compound	space group	method	result
tetragonal Ti4IrCo	P4/mmm, #123	r2SCAN meta-GGA	net moment 0.09 μB/atom
trigonal NaTl2CrCl6	P-3m1, #164	HSE06 hybrid DFT	volume 29.9 Å³/atom